When Mg_3 supported on non-terminated Si(100) with a p(2×2) buckled-dimer structure (lowest-energy 2D structure, lying flat) is calculated with r2SCAN+rVV10, the minimum Mg-Mg interatomic distance in the cluster is 3.06 Å, the shortest bond length to surface Si is 2.59 Å, the net Hirshfeld spin moment of the cluster is 0.3 Bohr magnetons and the adhesion energy of the cluster to the support, without cluster relaxation energy (positive = attractive) is 5.88 eV.
When Mg_4 cluster on β-Si3N4(10-10) with 4.5 NH2 and 4.5 NH groups per nm² (lowest in energy among the heaped or upright isomers) is calculated with r2SCAN+rVV10, the minimum Mg-Mg interatomic distance in the cluster is 2.93 Å, the shortest bond length to surface N is 2.16 Å, the Bader net charge on the supported cluster (positive = electron-deficient) is 0.29 e, the net Hirshfeld spin moment of the cluster is 0.0 Bohr magnetons and the adhesion energy of the cluster to the support, without cluster relaxation energy (positive = attractive) is 1.83 eV.
We ran PBEsol on Mg_3 on bare β-Mo2N-type tetragonal W2N(001) (lowest-energy 2D structure, lying flat) (remark: the surface is metastable, as it has a lower form) and found that its minimum Mg-Mg interatomic distance in the cluster is 3.11 Å, its shortest bond length to surface N is 2.13 Å, its Bader net charge on the supported cluster (positive = electron-deficient) is 3.23 e, its net Hirshfeld spin moment of the cluster is 0.0 Bohr magnetons and its adhesion energy of the cluster to the support, without cluster relaxation energy (positive = attractive) is 6.33 eV.